crystal & space group & system & method & remark & result \\
\hline
NiIn2 & Fm-3m & on the lattice of AuIn2 & DFT (r2SCAN) & - & DOS near EF (about ±0.2 eV) 0.539 states/eV per atom; ⟨vF⟩ 8.459 10⁵ m/s; largest local magnetic moment (spin contribution) 0.000 μ_B; unscreened plasma energy averaged over polarisation directions 6.591 eV; direction-averaged ρλ 9.949 10⁻¹⁶ Ω m² \\
MgCdO₂ & C2/c & - & DFT-PBEsol & without LO-TO splitting & top zone-centre optical mode 551 1/cm \\
Li₂CaLa₃Co₃Cu₃ & C2 & - & DFT (LDA) & doubtful: it includes the strain energy of another functional's geometry & formation energy 0.04 eV per atom \\
NaSbS & P2₁/m & - & MACE-MPA-0 (machine-learned potential) & - & formation energy -0.61 eV per atom \\